[HSE06 on r2SCAN geometries] a-InGaZnO4, O atom (neighbours Ga at 2.04 Å (which has 5 O), In at 2.08 Å (5 O), In at 2.09 Å (5 O), Zn at 2.26 Å (5 O); 2.48 Å from the defect) at interstitial H (charge -1; as H on metal; nearest metals Zn at 1.6 Å, Ga at 1.8 Å, Ga at 2.7 Å, In at 3.1 Å and Ga at 3.3 Å) (remark: such values missed their lab check; a learned potential made the glass; usually not the lowest form at this charge): NQCC C_Q for ¹⁷O = 3.95 MHz, EFG asymmetry parameter η = 0.03